Calculated properties

Calculations on the band of the symmetric Mo-Cl stretch of Cl bonded to Mo (one mode per cell) at the reacting site before the step O-MoCl4* + AlEt3 → O-MoEtCl3* + AlEt2Cl (earlier: MoCl5 binds at O-H and loses Cl as HCl) on α-cristobalite SiO2(101) surface with 4.9 single silanol groups per nm² (supercell cross-section 1.6 nm²) with rev-vdW-DF2 yield an average length of the stretching bonds of 2.262 Å.